DFT results

| formula | symmetry | system | method | remark | result |
|---|---|---|---|---|---|
| tetragonal HgCoC4N4Se4 | I-4, tetragonal | ε_biax = -1.6% in the (001) plane | PBEsol+DMFT | - | largest lasting moment of a d shell in the paramagnet 2.782 μB; largest instantaneous moment of a d shell 2.835 μB |
| orthorhombic tungsten boride W2B3 | Imm2, orthorhombic | (100) plane strained biaxially by +1%, remaining dimensions unchanged | GGA-PBEsol | - | density of states within about 0.2 eV of the Fermi level 0.267 states/eV per atom; energy relative to the unstrained cell 4.592 meV/atom; mean in-plane stress, positive in tension 7.654 GPa |
| tetragonal titanium vanadium germanide Ti4VGe3 | I4/mcm, tetragonal | +2.4% strain applied along the [110] axis | PET-OMAD-S (machine-learned potential) | - | volume 15.2 Å³/atom |
| tetragonal Ba2TiGeO6 | P4/mmm, tetragonal | lattice fixed to that of Ba2ZrGeO6 | evGW0@PBEsol | - | onset of strong absorption (10 per μm) 4.380 eV; reflectance at 589 nm 14.52 %; refractive index at 589 nm 2.231; extinction coefficient at 589 nm 0.000; refractive index at 193 nm 1.789; extinction coefficient at 193 nm 0.901 |
| rhombohedral calcium platinum germanide CaPtGe2 | R-3m, rhombohedral | - | MACE-MPA-0 (machine-learned potential) | - | shear modulus (Hill average) 19.08 GPa; Young's modulus (Hill average) 52.14 GPa; elastic constant C11 144.4 GPa; elastic constant C12 77.69 GPa; elastic constant C13 33.19 GPa; elastic constant C33 69.97 GPa |
| CrPt3 | I4/mmm | spins ferromagnetic | GGA-PBEsol | - | lattice constant a 3.854 Å; lattice constant c 15.46 Å; density 18.43 g/cm³; mean distance to the nearest neighbour 2.712 Å |
| orthorhombic dimanganese boride | Fddd, orthorhombic | shear strain of +1.2% between the [001] and [100] directions | AM05 | - | density of states within about 0.4 eV of the Fermi level 0.971 states/eV per atom |
| hexagonal intermetallic Au2InGa2 | P63/mmc, hexagonal | uniaxial strain ∥ [0001]: +3%, transverse dimensions constant | r2SCAN meta-GGA | - | mean distance to the nearest neighbour 2.688 Å; shortest distance from Au to its first shell of neighbours 2.642 Å; longest distance from Au to its first shell of neighbours 3.039 Å |
| orthorhombic intermetallic FeNi5Pt | Imm2, orthorhombic | - | SevenNet-0 (machine-learned potential) | - | formation energy -0.01 eV/atom |
| NaBe4Sb3 | R-3m | - | SCAN | doubtful: it includes the strain energy of another functional's geometry | formation energy 0.10 eV/atom |
| wurtzite lithium bromide | - | - | DFT-LDA | - | electron effective mass 0.38 m_e |
| MgCoNi2B | P4/mmm | - | GGA-PBEsol | - | lowest optical phonon at the zone centre (negative if imaginary) 87.92 cm⁻¹ |